{"compound": "Ba4Te3O", "space_group": "Pm-3m", "method": "r2SCAN meta-GGA", "remark": "doubtful: the cell and its end members may not have kept one structure", "energy of mixing from BaO and BaTe in the Fm-3m structure [meV/atom]": 337.1}